We ran LDA on triclinic hafnium zirconium titanium oxide (HfZrTi6O16) (P1) (remark: doubtful: it includes the strain energy of another functional's geometry) and found that its mixing enthalpy with respect to Cm HfTi3O8 and Cm ZrTi3O8 is -0.120 meV atom⁻¹.